MnO2 in I4/m, element: Li
functional: r²SCAN+U
mean binding energy of lithium in the interstices: 3.14 eV/atom
average lithium insertion voltage: 3.14 V
relative volume change on filling with lithium: 8.4 %
lithium uptake in atoms per formula unit: 0.5
energy above the convex hull of competing phases when fully loaded with lithium: 59 meV per atom